Simulation summary

aqueous acid attack by H3O⁺ on cluster-modeled ZrO2 (Zr(OH)F2-OZr(OH)3) with hydrolytic Zr-O bond rupture, 3 additional explicit water molecules, 1 M etchant, hydrolysis by ωB97M-V/C-PCM//B3LYP-D4 (remark: this method missed its lab check; includes the metal's uptake of water; the metal may hold too few waters; forms with a further bridge, which can be much lower, were left out) -> Gibbs free energy of the reactant complex relative to the separated reactants at 25 °C -170.8 kJ/mol, Gibbs free energy of activation for Zr–O bond cleavage at 25 °C relative to the separated reactants -101.1 kJ/mol, G_rel of the product complex (25 °C, reference: infinitely separated reactants) -127.3 kJ/mol
adsorbate-free Ir(111), reaction MoCl4* → MoCl3* + Cl* (further dissociation; following MoCl5 → MoCl4* + Cl*; the grafted Mo is bonded to four Ir of the surface), periodic surface cell, 1.02 nm² by r2SCAN+rVV10 (remark: not checked against measurements) -> reaction energy ΔE 0.15 eV
wurtzite AlN [#186], substitutional Zr impurity at the Al site adjacent to a N-site vacancy, charge +1, spin 1/2, about Cs symmetry, nucleus: Al with 4 N at 1.88 to 1.96 Å, 4.75 Å from the atom with the most spin by HSE06 hybrid DFT -> ²⁷Al nuclear quadrupole coupling constant (NQCC) 6.52 MHz, nuclear quadrupole coupling asymmetry η 0.11, integrated spin magnetization in the atom's Voronoi volume 0.006 electrons, spin-up minus spin-down s occupation in the atom's PAW sphere 0.001 electrons, integrated p spin density inside the atomic PAW sphere 0.002 electrons, Nd↑ − Nd↓ in the atom's PAW sphere 0.001 electrons
gaseous FeI2(CO)4, name: tetracarbonyldiiodoiron by G0W0@ωB97X-D3(BJ)//ωB97X-D3(BJ) (remark: not checked against measurements) -> IE of occupied level 7, numbered from the top with degenerate levels merged 16.1 eV, IE of occupied level 8, numbered from the top with degenerate levels merged 17.2 eV, IE of occupied level 9, numbered from the top with degenerate levels merged 17.6 eV, IE of occupied level 10, numbered from the top with degenerate levels merged 18.0 eV, IE of occupied level 11, numbered from the top with degenerate levels merged 20.0 eV, IE of occupied level 12, numbered from the top with degenerate levels merged 20.1 eV
rutile TiO2 [#136], H in an interstitial position, overall spin moment 0 μB when the defect charge is +1, 1 μB when it is 0 by HSE06 hybrid DFT (remark: depends on the cell's size; such energies were too low in their lab check) -> vertical excitation energy from the defect level to the CBM, initial charge state 0 1.24 eV
HfO2(-111) (monoclinic, clean surface), surface Hf atom (bonded to H and 6 O; 0.9 Å below the adsorbate-free surface's top heavy atom; one of 2 alike) beside intact adsorbed SiH4, coverage 0.76 × 10¹⁴ cm⁻² by r2SCAN ΔSCF on r2SCAN+rVV10 geometries (remark: its lab check passed, but had no case like this; at best metastable, as a reacted form is lower; less sure for a transition metal in a compound) -> Hf 4f7/2 CLS relative to the substrate component -0.10 eV, ΔBE_initial(Hf 4f7/2) vs. substrate peak -0.14 eV, final-state contribution to the Hf 4f7/2 core-level shift relative to the substrate peak 0.04 eV
rutile SnO2 [P42/mnm], Rh on Sn's site, charge +1, spin 1, about D2h symmetry, nucleus: Sn with 6 O at 2.06 to 2.08 Å, 5.87 Å from the atom with the most spin, mean of 4 alike by r2SCAN on HSE06 geometries -> integrated spin magnetization in the atom's Voronoi volume 0.000 electrons
alpha-Al2O3, substitutional Zr impurity at the Al site, overall spin moment 0 μB when the defect charge is +1, 1 μB when it is 0 by HISS -> offset ΔQ of the potential energy curve minima for charge states +1 and 0 1.12 amu^½ Å, maximum displacement of any atom between the q = +1 and q = 0 geometries 0.10 angstrom
the reaction Ni(iPr-amd)* → Ni(CH3CH(CH3)NC(CH3)NC(CH3)CH3)* + H* on Al-terminated NiAl(100), iPr-amd: N,N'-diisopropylacetamidinate by rev-vdW-DF2 (remark: this method puts whole depositions too far uphill) -> reaction energy for separately adsorbed reactants and products -0.19 eV
diamond cubic Si [#227], Au at a substitutional site adjacent to S at a substitutional site, charge 0, spin 1/2, about Cs symmetry, nucleus: Si with 3 Si at 2.32 to 2.36 Å and 1 Au at 2.38 Å, 2.38 Å from the atom with the most spin, mean of 2 alike by HSE06 hybrid DFT (remark: the isotropic part lacks core polarization) -> ²⁹Si a_iso -117 MHz, ²⁹Si dipolar hyperfine coupling T (A∥ = a_iso + 2T) -21.8 MHz
a-InGaZnO (In:Ga:Zn = 3:1:2), In atom (bonded to 6 O; 2.85 Å from the defect) at interstitial H (charge -1; as a hydroxyl; nearest metals Ga at 2.3 Å, Zn at 2.6 Å, In at 2.7 Å, Ga at 2.8 Å and In at 2.8 Å) by HSE06 on r2SCAN geometries (remark: such values missed their lab check, which had only other elements; a learned potential made the glass; it may ionize in a larger cell; metals trap two of the electrons, and in HSE06 such forms are almost never as stable as charge +1) -> ¹¹⁵In quadrupolar coupling constant C_Q -122 MHz
Si-site C complexed with F in the vicinity of the interface between SiO2 and basal-plane 4H-SiC, interface 1 (SiO2 on the silicon face, (0001), of 4H-SiC), 5.8 Å into the 4H-SiC by HISS (remark: one site in one model; a metastable level in HSE06; the same calculation in HSE06 missed its lab check) -> thermodynamic charge-state transition energy (+1/0) measured from the valence band top of 4H-SiC 2.14 eV, thermodynamic charge-state transition energy (0/-1) measured from the valence band top of 4H-SiC 1.99 eV
a-InGaZnO4 surface at a coverage of 6.9 OH/nm², band of the O-H stretch of OH bonded to Ga and In (one mode per cell) at the reacting site before the step O-H* + Si(OEt)4 → O-Si(OEt)3* + EtOH, supercell cross-section 1.2 nm² by DFT (PBEsol) (remark: such values missed their lab check in r2SCAN+rVV10; one small patch, and a learned potential made the glass) -> harmonic normal-mode frequency 3670 cm^-1
2H-WSe2 (P63/mmc) substitutionally doped with phosphorus to 3.2×10²⁰ cm⁻³ (1% of the selenium sites), bulk layered structure, periodically repeated neutral impurities, r2SCAN+rVV10 lattice of the pure host, spin-orbit coupling not included by TASK on r2SCAN+rVV10 geometries (remark: not checked against measurements; the sampled k-points may miss some valleys) -> EV − EF (undoped host with the same number of holes in jellium) 0.210 eV
tetragonal TiAlN2 [#141], Fe in an interstitial position, chemically ordered alloy by r2SCAN meta-GGA (remark: not checked against measurements) -> solution energy of Fe relative to bulk Fe 7.40 eV
a-Ga-Zn-O (cation ratio Ga:Zn = 5:1), Ga atom (bonded to 5 O; 3.54 Å from the defect) at an O vacancy (charge 0; the missing O was bonded to 3 Ga and 1 Zn; nearest metals Ga at 1.4 Å, Ga at 1.8 Å, Zn at 2.6 Å, Ga at 2.8 Å and Ga at 3.5 Å) by r2SCAN meta-GGA (remark: not checked against measurements; a learned potential made the glass; includes a lasting rearrangement of the glass; with the core hole its sign may differ) -> initial-state Ga 1s core-level binding energy shift relative to the Ga average in the defect-free film 0.11 eV, Ga 1s binding energy shift in the initial-state approximation, relative to the same atom without the defect 0.08 eV